Calculated properties

DFT (PBE) gives TiNi martensite a shortest distance from Ni to its first shell of neighbours of 2.544 Å and a longest distance from Ni to its first shell of neighbours of 2.927 Å.
DFT (LDA) gives Fe7Ni [C2/m] a shortest distance from Ni to its first shell of neighbours of 2.375 Å and a longest distance from Ni to its first shell of neighbours of 2.401 Å.